formula; case; theory; remark; result
a free-standing (-111) film of 6 cation layers cut from monoclinic (P21/c) ZrO2; bare, doped with 2 Ga for Zr and 1 O vacancy per 44 Å² cell, dopants in the outermost cation layer; one-shot HSE06 on r2SCAN+rVV10 orbitals and geometries; not checked against measurements; E_sol per Ga (β-Ga2O3 → monoclinic ZrO2) 0.547 eV per Ga
a free-standing (0001) film of 7 cation layers cut from wurtzite (P63mc) AlN; 2×2 cell, with 3 × (OH⁻ added on the positive face and H⁺ added on the negative face), doped with 1 Ga for Al per 33 Å² cell, dopants in the middle layers; LDA on r2SCAN+rVV10 geometries; not checked against measurements; solution energy (taking up wurtzite GaN and giving off wurtzite AlN) 0.008 eV per Ga